Computed values

transition-state theory on rev-vdW-DF2//r2SCAN+rVV10 run on silanol-terminated SiO2(101) in the α-cristobalite structure, α_OH = 4.9 OH/nm² (single silanols only), reaction O-Sn(NMe2)3* → O-Sn(NMe2)(NMeCH2)* + HNMe2 (hydrogen transfer between ligands; following O-H* + Sn(NMe2)4 → O-Sn(NMe2)3* + HNMe2; the grafted Sn is bonded to one O of the surface), surface supercell of 1.63 nm² (remark: not checked against measurements; a lower path may exist) finished: log10 of the rate constant of crossing the barrier in s⁻¹ (100 °C) = -12.1, log10 of the rate constant of crossing the barrier in s⁻¹ (200 °C) = -6.9, log10 of the rate constant of crossing the barrier in s⁻¹ (300 °C) = -3.6, log10 of the rate constant of crossing the barrier in s⁻¹ (400 °C) = -1.2
transition-state theory on rev-vdW-DF2//r2SCAN+rVV10 run on clean Si(001)-2×1, reaction SiH3Cl(g) → SiH2Cl* + H* (dissociative adsorption) at neighbouring atoms of two dimers in one row (bare Si and bare Si), 2.36 nm² cell (remark: r2SCAN+rVV10 missed its lab check on barriers; the path was followed in a higher electronic state) finished: log10 of the rate constant of crossing the barrier in s⁻¹ (from the adsorbed state, 800 °C) = 11.2, log10 of the rate constant of crossing the barrier in s⁻¹ (from the adsorbed state, 1000 °C) = 11.5
transition-state theory on HSE06-D3(BJ)//r2SCAN+rVV10 run on H/Si(110) surface, H-covered everywhere but the reaction site, reaction I* + H* → HI(g) (recombinative desorption) at two bonded surface atoms (Ge-I and Ge-H), surface supercell of 1.25 nm² (remark: r2SCAN+rVV10 missed its lab check on barriers; the products lie above the transition state) finished: log10 of the rate constant of crossing the barrier in s⁻¹ (400 °C) = -1.5, log10 of the rate constant of crossing the barrier in s⁻¹ (600 °C) = 1.9, log10 of the rate constant of crossing the barrier in s⁻¹ (800 °C) = 4.1, log10 of the rate constant of crossing the barrier in s⁻¹ (1000 °C) = 5.6